| Formula | System | Method | Remark | Shortest Si–N bond length [Å] | Largest bond length d(Si–N) [Å] | Length of the Si-S bond to the adsorbed species [Å] |
|---|---|---|---|---|---|---|
| bare β-Si3N4(0001) | surface Si atom (bonded to 3 N, and to S of the adsorbate; 0.3 Å below the adsorbate-free surface's top heavy atom) beside reacted EtSH (split into C2H5S (on N and Si) and H (on Si)), coverage 0.67 per nm² | r2SCAN+rVV10 | the surface is metastable, as it has a lower form; other products may be lower | 1.62 | 1.80 | 2.36 |